r²SCAN+rVV10 with HSE06 band edges run on film of orthorhombic BaPd(010) on tetragonal InGaP2(001) [zincblende (100)] (remark: this method failed a lab check: a barrier's change between two metals on one substrate) finished: electron barrier height = 1.24 eV, hole barrier height = 0.54 eV